Simulation summary

When V_O with 2 added H near the a-HfO₂/a-InGaZn₄O₇ interface (at a depth of 1.8 Å in amorphous InGaZn₄O₇ from interface 1) is calculated with DFT-HSE06 (remark: one site in one model; a lower structure may be missing; the passivant doesn't stay bonded at the defect; not checked against measurements), the binding energy (positive if bound) relative to 2 separate atoms of interstitial H 5.8 Å into the amorphous InGaZn4O7 (Fermi level at the VBM of amorphous InGaZn4O7) is 0.84 eV and the binding energy (positive if bound) relative to 2 separate atoms of interstitial H 5.8 Å into the amorphous InGaZn4O7 (Fermi level at the CBM of amorphous InGaZn4O7) is 0.84 eV.